DFT results

compound, system, method, remark, electric quadrupole interaction constant C_Q(⁶⁷Zn) [MHz], quadrupole asymmetry parameter η
a-InGaZnO4, "Zn atom (bonded to 4 O; 3.75 Å from the defect) at interstitial H (charge -1; as a hydroxyl; nearest metals Zn at 2.2 Å, Zn at 2.4 Å, In at 2.8 Å, Ga at 2.9 Å and Zn at 3.1 Å)", DFT-r2SCAN, "such values missed their lab check; a learned potential made the glass; metals trap two of the electrons, and in HSE06 such forms are almost never as stable as charge +1; includes a lasting rearrangement of the glass", 22.7, 0.63